According to ωB97M-V/SMD//B3LYP-D4, the aqueous cleavage of the Si-H bond of Si(OSiH3)2(SiH3)-H (a cluster model of silicon's native oxide) by OH⁻ with N(CH3)4⁺ (3 further explicit waters, etchant at 1 mol/L, its parts already together, an alternative to the lowest path found, associative path) (remark: this method missed its lab check) has a ΔG‡ at 25 °C (maximum rise in G from the reactants or any prior minimum) of 33.9 kJ mol⁻¹.
At the r2SCAN molecular dynamics level, the recoil ejection of GeF from the surface of bare buckled-dimer Ge(100)-p(2×2) + F (1.6 nm⁻²) (GeF with 3 Ge-Ge bonds to the surface given 5.713 eV of translational energy straight out along the normal, its Ge starting 1.68 Å under the highest atom, single run in a 1.28 nm² cell at 0 K) shows a kinetic energy of GeF along the surface normal at t = 176.94 fs of 0.58 eV and a kinetic energy of GeF along the surface normal at t = 225.97 fs of 0.40 eV.
At the HSE level, a pair made of zirconium substituting for gallium and a gallium monovacancy in beta-Ga2O3 (space group #12) (first Ga site 4-coordinate by O, mean 1.84 Å, second Ga site 4-coordinate by O, mean 1.84 Å, spin-only moments 2 μB (charge +2) and 1 μB (charge +1)) (remark: the same atoms are lower as another defect; one charge is never the lowest (negative U); the pair isn't bound at some charges; the carrier changes its orbital on the way; one vibration describes it poorly; such barriers missed their lab check, and real ones can be far lower) shows a nonradiative electron capture barrier in the Marcus approximation, charge state +2 before capture of 0.12 eV.
According to r²SCAN, W_Ge-doped rutile-type GeO2 (P42/mnm) at 2.08% Ge-site occupancy (7.5×10^20 cm^-3) (neutral dopants repeated periodically, r2SCAN lattice constants of the undoped host, site symmetry mmm (D2h), SOC neglected) (remark: not checked against measurements; another form is close in energy, and other methods may prefer it; dopant states pin the Fermi level, so the carrier count is an estimate) has a valence-band shift ΔEv relative to the undoped crystal, aligned at the host cores of -0.015 eV, a spectral weight retained by the valence band edge of 99 %, a tungsten character of the valence band edge of 0.0 %, an exchange splitting of the valence band maximum (minority minus majority spin) of 0.005 eV, a doping-induced conduction band edge shift (aligned at the host cores) of 0.086 eV and an unfolded weight at the conduction band edge Ec of 97 %.
At the rev-vdW-DF2 level, ligand loss from Al(N(CH3)2)2Cl* to give Al(N(CH3)2)Cl* and N(CH3)2* on aluminum/ruthenium-terminated RuAl(110) (remark: this method missed its lab check) shows a reaction barrier measured from the adsorbed reactant of 0.62 eV and a transition-state energy referenced to the vapour-phase reactant of -2.35 eV.
According to HISS, an O vacancy with added H near the interface of Al2O3 on Ga-terminated GaAs(001) (0.1 Å into the amorphous Al2O3 from interface 1, the upper cation-terminated (001) face of GaAs against Al2O3) (remark: one site in one model; includes a wider rearrangement of the stack; its depth differs with its charge; the same calculation in HSE06 missed its lab check) has a +3/+1 CTL relative to the GaAs VBM of 1.32 eV.
At the BEEF-vdW on rev-vdW-DF2 geometries level, an ordered monolayer of the phosphonic acid C6H7O3P (R-PO(OH)2 → RPO3H* + H*, R = phenyl, H* on a surface anion) on bare rutile SnO2(110) (4.66 molecules per nm², 2 per cell) (remark: not checked against measurements; sensitive to the slab's thickness; not every molecule is bonded to the surface; protons moved, so the layer isn't quite the equation's product) shows an energy of reaction per attached molecule starting from the unfunctionalised substrate and the gas (negative if downhill) of -2.11 eV.
According to r2SCAN+rVV10, tantalum substituting for cadmium in CdTe has a minimum Ta–Te interatomic distance in charge state +1 of 2.74 Å and an off-center distance of the Ta dopant, charge state +1 of 0.05 Å.
According to HISS + one-dimensional multiphonon theory with HSE06 coupling, Cr on Ti's site in anatase TiO2 (space group I41/amd) (net spin 2 μB at charge +2 and 1 μB at charge +1) (remark: the same atoms are lower as another defect; the spin is unsure; the host also self-traps holes; such values missed their lab check badly, and real capture can be far faster) has a direct MPE hole capture cross section at 300 K (initial charge +1) of 1.4e-15 cm².
At the RPBE on r2SCAN geometries level, yttrium substituting for aluminum in AlMo3 (space group #223) (Δμi ≤ 0 and vacancy E_f ≥ 0 as the only bounds on the rich limits, no limits from other compounds) (remark: not checked against measurements) shows an Y impurity formation energy in the Mo-rich limit, referenced to bulk Y of 2.75 eV and an Y impurity formation energy in the Al-rich limit, referenced to bulk Y of 3.67 eV.
According to r2SCAN on r2SCAN+rVV10 geometries, the reaction Si-N + H2S → Si-SH + H-N of one molecule with one Si-N bond in amorphous Si2N2O (at one 1.72 Å bond picked for a low transition state, with the attacked Si bonded to 1 O and 3 N, and the leaving N to 3 Si at angles of 87° and 122° to the bond) (remark: not checked against measurements; a learned potential made the glass) has an initial-state energy (molecule next to the bond) referenced to the free gas and the bare glass of 0.75 eV.
At the harmonic transition-state theory on RPBE//rev-vdW-DF2 level, the surface reaction MoBr4_ads → MoBr3_ads + Br_ads on Mo(110) with 7.1 × 10¹⁴ cm⁻² of preadsorbed CH3 (surface cell area 1.12 nm²) (remark: may be too fast, as any rise to the separated fragments isn't counted) shows a log10 of the reactive sticking probability at 300 °C, assuming no blocking by the layer of -22.7.